{"formula": "Mn3Cu2IrSi6", "sg": "C2/m, monoclinic", "xc": "HSE06", "density of states within about 0.4 eV of the Fermi level [states/eV per atom]": 0.257, "shear modulus (Hill average) [GPa]": 44.68, "Young's modulus (Hill average) [GPa]": 125.5, "Poisson's ratio (Hill average)": 0.405, "longitudinal speed of sound in a polycrystal [km/s]": 5.928, "transverse speed of sound in a polycrystal [km/s]": 2.374}
{"formula": "ordered Zr0.5Ti0.5FeIrGa", "sg": "I-4, tetragonal", "xc": "MS-B86bl", "density of states within about 0.4 eV of the Fermi level [states/eV per atom]": 0.422}
{"formula": "Ru6Al5Sn", "sg": "Cmmm, orthorhombic", "xc": "PBEsol", "density of states within about 0.4 eV of the Fermi level [states/eV per atom]": 0.702}
{"formula": "Sb4MnSe8", "sg": "R-3m, rhombohedral", "xc": "r2SCAN", "density of states within about 0.4 eV of the Fermi level [states/eV per atom]": 0.393, "spin polarisation near the Fermi level [%]": 9.60, "largest spin moment on one atom [μB]": 4.253}